Calculated properties

crystal & symmetry & case & functional & remark & result \\
\hline
baddeleyite (ZrO$_{2}$) & - & Cl–N defect pair ($\mathrm{Cl_{O}}$–$\mathrm{N_{O}}$), charge +3, spin 1/2, on the O site with 3 Zr at a mean 2.09 Å and the O site with 3 Zr at a mean 2.09 Å, about C1 symmetry, nucleus: Zr with 7 O at 2.07 to 2.29 Å, 3.02 Å from the atom with the most spin & DD-PBE0 on HSE06 geometries & - & ⁹¹Zr quadrupole coupling constant C$_{Q}$ -41.2 MHz; N↑ − N↓ in the atom's Voronoi cell 0.007 electrons \\
SiOₓ glass (x = 1.5, simulated as Si$_{44}$O$_{66}$) & - & reaction Si-O + NH3 → Si-NH2 + H-O of one molecule with one Si-O bond, pre-reaction complex at a representative 1.61 Å Si–O bond, attacked Si coordinated by 4 O, leaving O by 2 Si at 165° to that bond & r2SCAN+rVV10 & the glass is a bond-switching model; other bonds change too & q$_{Bader}$(attacked Si) 3.27 e; Bader effective charge of the departing O atom -1.64 e; Bader charge on the N atom of the molecule -1.31 e; partial charge (Bader) on the transferred H 0.46 e \\
amorphous Ga-Zn oxide (Ga:Zn = 1:1) & - & O atom (bonded to 2 Ga and 1 Zn; 2.29 Å from the defect) at an O vacancy holding one H (charge +1; as H on metal; the missing O was bonded to 1 Ga and 3 Zn; nearest metals Zn at 1.7 Å, Zn at 2.0 Å, Ga at 2.1 Å, Zn at 2.9 Å and Ga at 3.4 Å) & LAK on r2SCAN geometries & such values missed their lab check; a learned potential made the glass & nuclear quadrupole coupling constant C_Q of ¹⁷O 4.32 MHz \\
gaseous Sc(MeCp) & - & name: (methylcyclopentadienyl)scandium & binary-encounter-Bethe (BEB) theory on G0W0 levels//ωB97X-D3(BJ) & not checked against measurements & Maxwellian EII rate coefficient at kT_e = 2 eV 3.6e-15 m³/s; Maxwellian EII rate coefficient at kT_e = 3 eV 1.4e-14 m³/s; Maxwellian EII rate coefficient at kT_e = 5 eV 5.3e-14 m³/s; Maxwellian EII rate coefficient at kT_e = 10 eV 1.9e-13 m³/s \\
hexagonal SiC & P6$_{3}$mc, #186 & substitutional W on the Si site at the C core of the basal 90° Shockley partial dislocation, 4H polytype, Burgers vector 1/3⟨1-100⟩, line along ⟨11-20⟩, glide plane (0001), core structure: glide set, with the single-period reconstruction, one defect per 12.3 Å of line & HSE06 on r2SCAN geometries & not checked against measurements & stable q (core site, E$_{F}$ − E$_{V}$ = E$_{g}$/2) 0.00 e; stable q (bulk site, E$_{F}$ − E$_{V}$ = E$_{g}$/2) 1 e; core-site defect level (+2/0) above bulk E$_{v}$ 0.80 eV; (+2/+1) transition level above the bulk valence band maximum for the defect in bulk material 1.03 eV; (+1/0) transition level above the bulk valence band maximum for the defect in bulk material 1.69 eV; (0/-1) transition level above the bulk valence band maximum for the defect in bulk material 3.13 eV \\
CoH(PF$_{3}$)$_{4}$/SiH$_{4}$/H$_{2}$ thermal ALD of CoSi$_{2}$ (dosed in that order) on Si-terminated CoSi$_{2}$(111) & - & doses: 10 Pa for 2 s then 100 Pa for 10 s then 100 Pa for 10 s, with 5 s purges & a mean-field microkinetic model on RPBE//rev-vdW-DF2 (worse than guessing on published processes) & this model missed its lab check; growth from the precursor alone may be false; no growth of CoSi2; that may be false, as this functional puts deposition too far uphill & net growth per cycle (GPC) of Co at 400 °C 0.00 atoms/nm²; net growth per cycle (GPC) of Si at 400 °C 0.00 atoms/nm² \\
monoclinic HfO$_{2}$ with a fluorinated (001) face carrying bridging fluorine at an areal density of 7.6 nm⁻² & - & F atom (bonded to Hf of the surface) of reacted SiF4 (split into F3Si (on Hf and O) and F (on Hf)), adsorbed at an areal density of 0.95/nm² & r2SCAN ΔSCF on r2SCAN+rVV10 geometries & not checked against measurements; one of several forms of this termination; the surface is metastable, as it has a lower form; other products may be lower & F 1s BE shift (reference: F attached to Si in SiF$_{4}$ vapor) -4.68 eV; initial-state contribution to the fluorine 1s chemical shift from fluorine bonded to silicon in SiF$_{4}$ vapour -2.00 eV; screening contribution to the F 1s binding energy shift with respect to F bound to Si in gaseous SiF$_{4}$ -2.68 eV \\
CH$_{2}$CO* on Al/Ru-terminated RuAl(110) & - & - & r2SCAN+rVV10//rev-vdW-DF2 & the same calculation in rev-vdW-DF2 missed its lab check; some starts fell apart, so it may be short-lived; the slab's lower magnetic state isn't used & adsorption energy (negative values indicate binding) -2.36 eV; formation energy relative to CH$_{4}$(g), H$_{2}$O(g) and H$_{2}$(g) 1.93 eV \\
alpha-Al$_{2}$O$_{3}$ & R$\bar{3}$c, #167 & C–F defect pair ($\mathrm{C_{O}}$–$\mathrm{F_{O}}$), charge +1, spin 1, about C1 symmetry, nucleus: Al with 4 O at 1.80 to 1.91 Å, 1 F at 1.97 Å and 1 C at 2.09 Å, 2.09 Å from the atom with the most spin & DD-PBE0 on HSE06 geometries & the ground state is unsure; the isotropic part lacks core polarization & isotropic hyperfine parameter a for ²⁷Al 44.7 MHz; ²⁷Al anisotropic hyperfine constant b (A∥ = a + 2b) 7.42 MHz \\
TaBr$_{5}$ adsorbed on Si-terminated TaSi$_{2}$(10$\bar{1}$2) with 11.8 × 10¹⁴ atoms/cm² of predeposited Si & - & 1.53 nm² surface supercell & optB88-vdW//rev-vdW-DF2 & the same calculation in rev-vdW-DF2 missed its lab check on clean surfaces & adsorption energy (negative values indicate binding) -1.51 eV \\
cubic GaAs & F$\bar{4}$3m, #216 & zinc on the gallium sublattice at the Ga-core Lomer dislocation, Burgers vector 1/2⟨110⟩, line along ⟨110⟩, glide plane (001), core structure: 5/7 ring, one defect per 16.0 Å of line & HSE06 on r2SCAN geometries & not checked against measurements; includes the potential of a charged line, which depends on the cell; the crystal between the cell's cores is strongly sheared & core-site defect level (+1/-1) above bulk E$_{v}$ 0.43 eV \\
amorphous In-Ga-Zn-O (In:Ga:Zn = 3:2:1) & - & O atom (bonded to 2 In, 1 Ga and 1 Zn; 3.97 Å from the defect) at interstitial H (charge -1; as a hydroxyl; nearest metals Ga at 2.5 Å, Ga at 2.6 Å, Ga at 2.6 Å, In at 2.8 Å and In at 2.8 Å) & HSE06 on r2SCAN geometries & such values missed their lab check; a learned potential made the glass; it may ionize in a larger cell; metals trap two of the electrons, and in HSE06 such forms are almost never as stable as charge +1; includes a lasting rearrangement of the glass; the sign means little, as η is near 1 & nuclear quadrupole coupling constant C_Q of ¹⁷O 2.76 MHz \\
amorphous InGaZnO$_{4}$ quenched at 3 K/ps & - & In atom (bonded to 6 O at 2.07 to 2.35 Å), quenched, defect-free, sample ID 6 & HSE06 on r2SCAN geometries & such values missed their lab check, which had only other elements; a learned potential made the glass & ¹¹⁵In quadrupolar coupling constant C_Q -253 MHz \\
Rh in place of one W atom in the top plane of the W(110) surface & - & - & r2SCAN+rVV10 on rescaled rev-vdW-DF2 geometries & the same calculation in rev-vdW-DF2 missed its lab check on pure metals & substitution energy E$_{sub}$ (Rh on the W site, elemental solid reference states) -0.38 eV; segregation energy E$_{seg}$ with respect to the same type of site at a depth of 4.4 Å (negative if this site is favoured) -1.34 eV \\
mono-Br-terminated Si(100)-(2×1) (one Br bonded to each dimer atom) & - & etch step (*Si)2SiBr2 + Br2(g) → (*Si)SiBr3 + *SiBr (Br2 breaking the Si-Si back bond; once the site has reacted with 1 Br2), surface unit cell of 1.18 nm² & r2SCAN+rVV10 & not checked against measurements; includes the strain of a crowded layer; one ligand starts as a bridge to another atom & E$_{ads}$ before reaction (negative = bound) -0.32 eV \\
aluminum-doped Hf$_{0.5}$Zr$_{0.5}$O$_{2}$, monoclinic P21/c polymorph, 12.5% cation-site substitution, 3.12% of O sites vacant as compensation & - & in-plane lattice fixed to the polar phase's (111) plane at +2% biaxial strain, most stable orientation of this phase, one Hf$_{14}$Zr$_{14}$Al$_{4}$O$_{62}$ special quasirandom structure & r2SCAN+rVV10 & - & mean q$_{B}$(Hf) 2.71 e \\
bare bixbyite Y$_{2}$O$_{3}$(111) surface & - & reaction YCl3(NH3)* + NH3(g) → YCl3(NH3)2* at a top Y atom (originally bonded to 5 O), surface unit cell of 1.94 nm² & HSE06-D3(BJ)//r2SCAN+rVV10 & not checked against measurements; a state may be metastable & reaction energy for uptake of the ligand -0.41 eV \\
reaction HCOOH* → HCO* + OH* on Rh(211) precovered with 1.7 (MeCp) per nm² & - & 1.78 nm² surface supercell & r2SCAN+rVV10//rev-vdW-DF2 & the same calculation in rev-vdW-DF2 missed its lab check on clean surfaces' barriers; the layer rearranges into a lower form than its reference; the layer has a lower arrangement that the search missed; the slab's lower magnetic state isn't used & reverse reaction barrier with respect to separately adsorbed products 1.26 eV \\
initially unpassivated ZrN(100) with oxygen adsorbed to an areal density of 1.2 atoms/nm² & - & reaction O(g) → O(surface), surface unit cell of 0.84 nm² & rev-vdW-DF2//r2SCAN+rVV10 & not checked against measurements; a rebuilt layer, which a real surface needn't reach & mean energy of reaction for building up this coverage from zero -6.41 eV \\
hexagonal ZrB$_{2}$ & P6/mmm, #191 & AlB$_{2}$-type phase, stretched in the [2$\bar{1}$$\bar{1}$0] direction under uniaxial stress conditions & r2SCAN meta-GGA & past the first instability in r2SCAN & lowest phonon frequency at 12.5% tensile strain (small-supercell wavevectors, translational modes excluded, negative if imaginary) 2.88 THz; lowest phonon frequency at 20% tensile strain (small-supercell wavevectors, translational modes excluded, negative if imaginary) -10.23 THz \\
ferroelectric Pca2_1 Hf$_{0.5}$Zr$_{0.5}$O$_{2}$(001) film sandwiched between Ta-terminated TaN(111) electrodes under short-circuit conditions & - & thickness 8 cation planes, ordered alloy, NaCl-type TaN strained to the film, abrupt single-domain model, cubic fluorite as the polarization reference, top interface with 1/2 additional N per outermost cation, polarization up (toward the top) & RPBE on r2SCAN+rVV10 geometries & not checked against measurements; an electrode reconstructed; the film became distorted at an interface & out-of-plane electric field in the film (negative when opposite to the polarization) -0.7 MV/cm \\
non-crystalline Ta$_{2}$O$_{5}$ with 4.7 surface OH per nm² & - & reaction O-H* + O-TiCl3* → (O)2TiCl2* + HCl (later ligand exchange; following O-H* + TiCl4 → O-TiCl3* + HCl; the grafted Ti is bonded to two O and one OH of the surface), surface cell area 1.27 nm² & r2SCAN+rVV10 & may be largely strain; one patch of a glass that a learned potential made & zero-point energy correction to the reaction energy to the separated products -0.13 eV \\
fivefold site on the (100) surface of ScF$_{3}$ & - & ligand transfer F* + AlCl(CH3)2 → CH3* + AlFCl(CH3), which hands CH3 to a top Sc atom (originally bonded to 5 F; already with 2 CH3 in place of as many F), surface unit cell of 1.62 nm² & r2SCAN+rVV10 & this method missed its lab check on barriers; a lower path may exist; other bonds change too & energy barrier of the back reaction from the adsorbed products 0.06 eV \\
a-InGaO (In:Ga = 2:1) & - & O atom (bonded to 3 In; 2.76 Å from the defect) (the lower in coupling of 2 such) at an O vacancy holding one H (charge +1; as H on metal; the missing O was bonded to 2 In and 1 Ga; nearest metals Ga at 1.9 Å, In at 2.1 Å, In at 2.2 Å, In at 3.4 Å and In at 3.6 Å) & LAK on r2SCAN geometries & such values missed their lab check; a learned potential made the glass & nuclear quadrupole coupling constant C_Q of ¹⁷O 2.33 MHz \\
Al$_{2}$O$_{3}$/Si(001) interface with a nearby oxygen vacancy & - & 5.3 Å deep in a-Al$_{2}$O$_{3}$ on the lower Si(001) face, interface 2, 3 Al neighbours & HISS & one site in one model; a metastable level in HSE06; the same calculation in HSE06 missed its lab check & (+1/0) charge transition level above the Si VBM 0.71 eV \\
the aqueous cleavage of the Hf-O bond of Hf(OH)3-OSi(OH)3 (a cluster model of a silicate of Hf) by HCl & - & 3 further explicit waters, etchant at 1 mol/L, its parts already together, a path on which the metal first binds the new group & r2SCAN-D4/SMD//B3LYP-D4 & this method missed its lab check; the metal has fewer neighbors than in many solids, so may react far more easily than its film; the metal may hold too few waters; ωB97M-V's barriers on metals are below measured ones; forms with a further bridge, which can be much lower, were left out & log10 of the pseudo-first-order Eyring rate constant per bond in s⁻¹ at 25 °C and 1 mol/L preassociated etchant 1.2 \\
amorphous In-Ga-Zn-O (In:Ga:Zn = 10:1:1) & - & nearest metal to an H on metal at an O vacancy holding one H (charge -1; with two electrons trapped on metals) & r2SCAN ΔSCF & not checked against measurements; a learned potential made the glass; most sites may ionize in a larger cell; some sites aren't minima in HSE06; some sites include a lasting rearrangement of the glass; most sites are probably less stable than at charge +1 & 1-sigma scatter of the In 3d core-electron binding energy shift (ΔCEBE) across 17 sites where the atom concerned is indium 0.24 eV \\
gaseous tBuNHNH2 & - & name: tert-butylhydrazine & binary-encounter-Bethe (BEB) theory on G0W0 levels//ωB97X-D3(BJ) & not checked against measurements & total electron impact ionisation cross-section at 10 eV 0.109 Å²; total electron impact ionisation cross-section at 12 eV 0.603 Å²; total electron impact ionisation cross-section at 15 eV 2.24 Å²; total electron impact ionisation cross-section at 20 eV 5.99 Å²; total electron impact ionisation cross-section at 30 eV 11.6 Å²; total electron impact ionisation cross-section at 50 eV 16.2 Å² \\
β-Ga2O3 & C2/m & Fe on Ga's site next to In on Ga's site, charge +1, spin 2, on the Ga site with 6 O at a mean 2.00 Å and the Ga site with 6 O at a mean 2.00 Å, about C1 symmetry, nucleus: O with 2 Ga at 1.84 Å and 1 Fe at 1.97 Å, 1.97 Å from the atom with the most spin & HSE06 hybrid DFT & the ground state is unsure & ¹⁷O HFC principal value A$_{ii}$ (lowest in magnitude) -19.0 MHz; intermediate-magnitude principal value of the ¹⁷O hyperfine tensor -23.4 MHz; ¹⁷O principal hyperfine coupling constant (largest in magnitude) -30.4 MHz; core-polarisation term of the isotropic ¹⁷O HFCC 4.51 MHz \\
bond scission of adsorbed PF$_{2}$O that gives PFO* and F* on cobalt (0001) & - & - & rev-vdW-DF2 & - & stretched P-F bond length in the TS geometry (bond breaking) 2.35 angstrom; magnitude of the imaginary frequency at the transition state in the rigid-slab approximation 178 cm-1; net charge on the adsorbate at the saddle point (Bader partitioning) -0.84 e; E$_{ZPE}$(TS) − E$_{ZPE}$(IS) -0.05 eV \\
orthorhombic NiSi & Pnma, #62 & isolated 1.11 nm thick (001) slab, atomic layers: 16, termination: Si on Ni (both surfaces), as-cut outer layer spacing: 0.59 Å, adsorbate: Cl (ordered, top surface), coverage: 5.9 atoms/nm² & PBEsol on rescaled r2SCAN geometries & - & electronic density of states D(E$_{F}$) per atom of the conducting material 0.402 states/(eV atom) \\
Dy2O3 & Ia-3 & interstitial Fe & DD-RSH-CAM & a lower state may be missing; a charge may not be stable; the carriers may be the host's own; this method missed its lab check & q$_{max}$ (stable charge states) 4 e \\